First-principles data

Crystal & Symmetry & Functional & Result \\
\hline
Li5PtO5 & C2/m & DFT-HSE06 & calculated band gap in one spin channel 1.46 eV \\
monoclinic ordered InBr$_{0.6}$Cl$_{0.4}$ & C2/m & r2SCAN+rVV10 shifted to the HSE06 gap & calculated onset–gap separation (E$_{onset}$ − E$_{gap}$) 0.03 eV; threshold energy for direct absorption of 10 per micrometer 2.86 eV; α$_{dir}$(589 nm) 5.9 per μm; ideal solar cell efficiency η (thickness L = 0.5 μm, direct absorption) 31.0 % \\
rhombohedral Pd$_{2}$Pt$_{2}$Cu & R-3m & DFT-r2SCAN & calculated energy gap 0.00 eV \\
trigonal K$_{14}$Ba$_{2}$O$_{9}$ & P-3 & DFT-r2SCAN & average volume per atom 23.1 Å3/atom \\
trigonal Gd$_{2}$PoS$_{2}$ & P-3m1 & r2SCAN+rVV10 & mean Gd spin magnetic moment including the spin polarization it induces 7 μ_B \\
orthorhombic KTl$_{4}$Cl$_{5}$ & Immm & DFT-HSE06 & calculated minimum vertical gap between the valence and conduction bands 3.42 eV; calculated E$_{g}$^SOC 3.15 eV; calculated direct band gap with SOC 3.19 eV \\
orthorhombic NiBiSb & Pmn2$_{1}$ & DFT-r2SCAN & Fermi-level DOS including spin-orbit effects 0.48 per eV per atom \\
Ca3Cu2Zn9 & Immm & DFT-r2SCAN & mean Bader basin volume V$_{Bader}$ of Ca 13.8 Å^3; mean Bader basin volume V$_{Bader}$ of Cu 17.1 Å^3; mean Bader basin volume V$_{Bader}$ of Zn 19.1 Å^3 \\
Mn3O(PO4)3 & P21/m & r2SCAN+U & manganese 3d density of states at the Fermi energy per eV per manganese atom 0.17; phosphorus 3p density of states at the Fermi energy per eV per phosphorus atom 0.002; oxygen 2p density of states at the Fermi energy per eV per oxygen atom 0.096 \\
C19H13N5O2 & Cc & r2SCAN+rVV10 & shortest H–O bond length 1.04 angstrom; shortest C–H bond length 1.08 angstrom; shortest C–O bond length 1.22 angstrom; shortest C–N bond length 1.31 angstrom; smallest carbon–carbon separation d$_{min}$ 1.38 angstrom \\
rhombohedral MnBr$_{2}$ & R-3m & r2SCAN+U+rVV10 shifted to the HSE06 gap & long-wavelength index of refraction 1.95; high-frequency dielectric constant 3.80; RI at 589 nm 1.99; double refraction at long wavelengths 0.044; Δn at 589 nm 0.049; Abbe number V$_{d}$ 30 \\
monoclinic Pt$_{3}$ZnSi$_{5}$ & C2/c & DFT-r2SCAN & second-order elastic constant C$_{11}$ 208 GPa; second-order elastic constant C$_{12}$ 152 GPa; second-order elastic constant C$_{13}$ 135 GPa; second-order elastic constant C$_{22}$ 189 GPa; second-order elastic constant C$_{23}$ 151 GPa; second-order elastic constant C$_{33}$ 200 GPa \\